Calculations on Sc2TiZn in P4/mmm with PBEsol yield an elastic constant C13 of 67.79 GPa, an elastic constant C33 of 110.1 GPa, an elastic constant C44 of 64.98 GPa, a Poisson's ratio (Hill average) of 0.279, a longitudinal speed of sound in a polycrystal of 5.519 km/s and a transverse speed of sound in a polycrystal of 3.057 km/s.